DFT results

1. Ca2Cu2Zn3 (C2/m, No. 12): r2SCAN electrons per atom (filled shells, Cu 3d) 9.8, band centre from the Fermi level (filled shells, Cu 3d) -3.29 eV, electrons per atom (filled shells, Zn 3d) 10, band centre from the Fermi level (filled shells, Zn 3d) -7.43 eV
2. La2MnPt3Ge4 (P-4m2): r2SCAN nearest neighbours (Pt–Ge) 2.51 Å, nearest neighbours (Mn–Ge) 2.59 Å, nearest neighbours (La–Ge) 3.31 Å
3. V3WRu2 (Cmmm, No. 65): r2SCAN interband ε2 (3 eV) 29, interband ε2 (5 eV) 14
4. Ti2Au6In (C2/m, No. 12): r2SCAN states at the Fermi level per eV per atom of its element (Ti 3d) 1.05, states at the Fermi level per eV per atom of its element (Au 5d) 0.061, states at the Fermi level per eV per atom of its element (In 5s) 0.038, states at the Fermi level per eV per atom of its element (In 5p) 0.13
5. Zr2Sn (Pnma, No. 62): r2SCAN volume 22.3 Å³/atom
6. IrPt4Zn5 (P4/mmm, No. 123): r2SCAN elastic constant (C11) 326 GPa, elastic constant (C12) 114 GPa, elastic constant (C13) 183 GPa, elastic constant (C33) 219 GPa, elastic constant (C44) 91.6 GPa, elastic constant (C66) 68.4 GPa
7. Mn2NiN (P63/mmc, No. 194): r2SCAN (remark: metallic, and in good metals electrons carry most of the heat) bulk over shear modulus 1.74, longitudinal sound speed 6.21 km/s, transverse sound speed 3.54 km/s, mean sound speed 3.93 km/s, Debye temperature 530 K, minimum lattice thermal conductivity 1.5 W/(m K)
8. Ca2Mn9O13 (P-1): HSE06 calculated band gap 0.00 eV
9. SrCoSi2 (Cmcm, No. 63): r2SCAN energy of formation -0.47 eV/atom
10. ZrPt3Zn2 (P-3m1, No. 164): r2SCAN permittivity at 633 nm (ε1) -5.4, permittivity at 633 nm (ε2) 16
11. Ca4AuGa (C2/c, No. 15): r2SCAN volume 31.2 Å³/atom
12. Gd6FeBi2 (P-62m, No. 189): r²SCAN+rVV10 site moments (Fe) -2.78 μB, site moments (Bi) -0.09 μB
13. La3NiAl2O9 (P-3m1, No. 164): r²SCAN+U interband ε2 (3 eV) 0.23, interband ε2 (5 eV) 1.5
14. MgPt5As (P4/mmm): r2SCAN states at Fermi level with spin-orbit coupling 0.41 per eV per atom
15. In4(P2S6)3 (P21/c, No. 14): r²SCAN+rVV10 gap slope with pressure 78.2 meV/GPa, calculated gap slope with log volume -1.87 eV, calculated least direct gap slope with log volume -2.45 eV, hydrostatic bulk modulus 23.9 GPa
16. La2MgCu3Zn4 (P-4m2, No. 115): r2SCAN bulk modulus 71 GPa
17. CoInO3 (Pnma, No. 62): r²SCAN+U shifted to the HSE06 gap onset of direct absorption at 1 per μm 3.46 eV, calculated onset above band gap 0.42 eV, onset of direct absorption at 10 per μm 3.70 eV, direct absorption at 589 nm 0.00 per μm, efficiency of an ideal solar cell 0.5 μm thick by direct absorption 1.7 %
18. CdZrCl6 (P-31m, No. 162): r²SCAN+rVV10 distance to the next valence band 0.00 eV
19. BaMg2AuIn (I4mm, No. 107): r2SCAN plasma frequency 4.84 eV, rms Fermi velocity 5.92 ×10⁵ m/s, resistivity times mean free path 13.1 ×10⁻¹⁶ Ω m², lowest plasma frequency 4.55 eV, highest plasma frequency 4.97 eV, resistivity times mean free path along best axis 11.4 ×10⁻¹⁶ Ω m²
20. Lu3AlO6 (Cmc21, No. 36): r²SCAN + SOC valence spin splitting 5 meV, conduction spin splitting 0.00 meV
21. LiTcF6 (Fm-3m, No. 225): r2SCAN volume 14.6 Å³/atom
22. ScPdIn (P-62m, No. 189): r2SCAN plasma frequency 3.49 eV, rms Fermi velocity 3.63 ×10⁵ m/s, resistivity times mean free path 16.9 ×10⁻¹⁶ Ω m², lowest plasma frequency 2.79 eV, highest plasma frequency 4.58 eV, resistivity times mean free path along best axis 10.5 ×10⁻¹⁶ Ω m²
23. NaScVBr6 (P-31c, No. 163): r²SCAN+U+rVV10 net moment 0.33 μB/atom
24. SrCu5As3 (Cmcm): r2SCAN nearest neighbours (Cu–As) 2.40 Å, nearest neighbours (Cu–Cu) 2.47 Å, nearest neighbours (Sr–As) 3.18 Å